We ran r²SCAN+D3(BJ) on the (110) surface of LiZnP (F-43m) (10.2 Å film) and found that its conduction band minimum below the vacuum level is 2.8 eV.
We ran MACE-MPA-0+D3(BJ) (machine-learned potential) on a neutral vacancy on the S sublattice (site 2 of 3) in HfZrS3Se (P3m1, #156) (24-atom host supercell, chemical potentials taken from the elemental phases) and found that its E_form is 3.9 eV.
When Pt4O4SeS3 (P3m1, #156) is calculated with rVV10, the crystallographic density Dx is 9.346 g/cm³, the mean nearest-neighbor separation is 2.263 Å, the lattice constant a is 6.872 Å, the lattice parameter c is 4.430 Å, the avg. distance from Se to its 3 NNs is 2.443 Å and the avg. distance from S to its 3 NNs is 2.315 Å.
When the (100) surface of TiW (Cmmm) (9.4 Å film) is calculated with EAM (force field), the surface formation energy is 2.3 J m⁻².
We ran PBEsol on the (001) surface plane of TiNiSi2 (Pmmn, #59) (d_slab = 14.5 Å) and found that its mean nearest-neighbor separation is 2.356 Å, its film thickness (nucleus to nucleus) is 12.63 Å and its minimum interatomic distance is 2.276 Å.
When a neutral N vacancy (site 6 of 6) in W3Mo5N8 (Cm) (32-atom cell, from the pure elements) is calculated with r²SCAN+SOC (remark: doubtful: it includes the strain energy of another functional's geometry), the E_form is 2.2 eV.
We ran LDA on the (100) surface of InAl2As2Sb (Imm2) (6.3 Å film) and found that its calculated band-gap energy is 0.1 eV.
We ran r²SCAN+D3(BJ) on a Si substitutional on Ga (site 2 of 3) in a sheet of GaTe (x_Si = 16.7%) and found that its calculated HOMO-LUMO gap is 0.000 eV.
We ran MACE-MPA-0 (machine-learned potential) on the (11-20) surface plane of InBNP (P3m1, #156) (d_slab = 8.4 Å) and found that its surface formation energy is 0.5 J m⁻².
We ran LDA on the (100) surface plane of Fe2Co5 (C2/m, #12) (d_slab = 7.9 Å) and found that its magnetic moment per atom is 2.0 μB/atom.
We ran WC on CoIr2 (P-3m1, #164) and found that its mean density of states in a window of roughly ±0.2 eV centred on EF is 1.080 states/eV per atom, its mean Fermi velocity ⟨vF⟩ is 4.639 10⁵ m/s, its spin polarisation near the Fermi level is -15.09 % and its largest single-site spin moment (m_max) is 1.400 μ_B.
When a two-dimensional structure of BiTeI (P3m1, #156) (thickness of 2 layers) is calculated with r²SCAN+D3(BJ), the cleavage energy Ecl is 0.3 J m⁻².